First-principles data

[r2SCAN+U+rVV10] SrCoCl4 (space group I41/a): magnitude of e²qQ/h at the Co site = 30.0 MHz, highest-frequency Co NQR line = 6.42 MHz, electric field gradient Vzz at Cl = 9.32 ×10²¹ V/m², ηQ(Cl) = 0.50, magnitude of e²qQ/h at the Cl site = 18.4 MHz, highest-frequency Cl NQR line = 9.58 MHz
[r²SCAN] Cl2F4NaV (space group C2/m, #12): magnitude of e²qQ/h at the V site = 7.23 MHz, highest-frequency V NQR line = 1.55 MHz, electric field gradient Vzz at Cl = 12.0 ×10²¹ V/m², ηQ(Cl) = 0.00, magnitude of e²qQ/h at the Cl site = 23.6 MHz, highest-frequency Cl NQR line = 11.8 MHz